* Na6MnO4 (P63mc): r2SCAN+U (remark: without LO-TO splitting) highest optical phonon frequency at Γ 527 1/cm